LDA run on strontium orthovanadate (space group R-3m), (0001) plane strained biaxially by +1.5% (remark: doubtful) finished: hole mass (harmonic mean over directions) = 2.117 m_e
r2SCAN+D3(BJ) run on C3H6N8 (space group P-1), under 3 GPa pressure finished: hole mass (harmonic mean over directions) = 3.125 m_e
r²SCAN run on CsKSe4Tl2 (space group I4) finished: hole mass (harmonic mean over directions) = 0.710 m_e, energy relative to the I422 order with 100% unlike pairs = -2.746 meV/atom
r2SCAN+D3(BJ) run on C10H12N2 (space group P21/c), under 1.5 GPa pressure finished: hole mass (harmonic mean over directions) = 1.579 m_e
r2SCAN+D3(BJ) run on C5H10N2Se2 (space group C2/c), lattice parameters set to C5H10N2S2 values finished: hole mass (harmonic mean over directions) = 2.855 m_e
r2SCAN+SOC run on AlCrHfRu (space group F-43m) (remark: doubtful: the gap is so narrow that the bands may be inverted) finished: hole mass (harmonic mean over directions) = 0.128 m_e
HSE06 run on CIn2N2O2 (space group P63/mmc) (remark: doubtful) finished: hole mass (harmonic mean over directions) = 1.345 m_e
PBEsol run on Cs2PbTe2 (space group Ibam) (remark: doubtful) finished: hole mass (harmonic mean over directions) = 0.879 m_e
LDA (VWN) run on LiRhSe2 (space group P-3m1) finished: hole mass (harmonic mean over directions) = 1.022 m_e
r²SCAN run on KTlAu2I4 (space group I222), -3.6% biaxial strain in the (010) plane (remark: doubtful: two programs disagree under PBEsol) finished: hole mass (harmonic mean over directions) = 1.818 m_e
r2SCAN+rVV10 run on BCrO4 (space group I-4) (remark: doubtful) finished: hole mass (harmonic mean over directions) = 3.462 m_e
EV93 run on C6H5FN2 (space group P-1) (remark: doubtful) finished: hole mass (harmonic mean over directions) = 5.408 m_e